Simulation summary

With r²SCAN, we obtain for GaAl2(PO4)3 [C2] (remark: signs depend on the cell's orientation) a piezoelectric strain coefficient (d14) of 0.7 pC/N, a piezoelectric strain coefficient (d16) of 8.3 pC/N, a piezoelectric strain coefficient (d21) of 3.6 pC/N, a piezoelectric strain coefficient (d22) of -3.1 pC/N, a piezoelectric strain coefficient (d23) of -0.5 pC/N and a piezoelectric strain coefficient (d25) of 1.2 pC/N.
With r2SCAN+rVV10 and r2SCAN, we obtain for BaSrMgSbP [Cmc21] (remark: signs depend on the cell's orientation) a piezoelectric strain coefficient (d15) of -0.7 pC/N, a piezoelectric strain coefficient (d24) of 25.0 pC/N, a piezoelectric strain coefficient (d31) of -5.7 pC/N, a piezoelectric strain coefficient (d32) of 14.8 pC/N and a piezoelectric strain coefficient (d33) of -5.3 pC/N.
With r2SCAN+rVV10 and r2SCAN, we obtain for NbSeO5 [P1] (remark: signs depend on the cell's orientation) a piezoelectric strain coefficient (d31) of 2.6 pC/N, a piezoelectric strain coefficient (d32) of -8.8 pC/N, a piezoelectric strain coefficient (d33) of 7.2 pC/N, a piezoelectric strain coefficient (d34) of 7.1 pC/N, a piezoelectric strain coefficient (d35) of 14.0 pC/N and a piezoelectric strain coefficient (d36) of 26.2 pC/N.
Calculations on Mg4B6O12Se [I-43m] with r²SCAN (remark: signs depend on the cell's orientation) yield a piezoelectric strain coefficient (d14) of 5.5 pC/N.